Simulation summary

Within TASK on r2SCAN geometries, GaSb (F-43m) with Te on 3.12% of the Sb sites (5.5×10²⁰ cm⁻³) (periodic array of neutral dopants, at the undoped r2SCAN+rVV10 lattice, no spin-orbit coupling) (remark: the same calculation in HSE06 missed its lab check) is found to have a rise of the absorption edge (undoped host with as many electrons in rigid bands) of 0.606 eV, an optical effective mass (undoped host with as many electrons in rigid bands) of 0.176 m_e and a unscreened plasma energy (undoped host with as many electrons in rigid bands) of 2.08 eV.

R3m-structured InGaZnO4 with 4.9×10²⁰ Zr atoms per cubic centimeter in place of 4% of its Zn atoms (host crystal with unmixed Ga and Zn layers at its undoped r2SCAN lattice constants, regularly spaced neutral dopants, without spin-orbit effects) was studied in LAK on r2SCAN geometries (remark: the same calculation in HSE06 missed its lab check), where its rise of the absorption edge (undoped host with as many electrons in rigid bands) equals 1.119 eV, its optical effective mass (undoped host with as many electrons in rigid bands) equals 0.417 m_e and its unscreened plasma energy (undoped host with as many electrons in rigid bands) equals 1.80 eV.